compound	case	theory	remark	free energy of the pre-reaction complex with respect to the isolated reactants at 25 °C [kJ mol⁻¹]	Gibbs free energy of the first transition state (Si-O bond formation and H transfer) relative to the separated reactants at 25 °C [kJ mol⁻¹]	ΔG_IM relative to the sum of the isolated reactants (adduct intermediate, T = 25 °C) [kJ mol⁻¹]	Gibbs energy of the second transition state relative to the separated reactants (Si-O forms, Si-C breaks and H transfer, 25 °C) [kJ/mol]	ΔG_PC relative to isolated reactants (T = 25 °C) [kJ mol⁻¹]
Si-C bond-breaking step in the wet etch of SiF3-CH3 (cluster model of an organosilicate low-k dielectric) by aqueous OH⁻ with N(CH3)4⁺	3 additional explicit water molecules, 1 M preassociated etchant, associative pathway	LC-ωPBE-D3(BJ)/SMD//B3LYP-D4	this method missed its lab check	35.8	43.1	-51.3	95.2	-147.8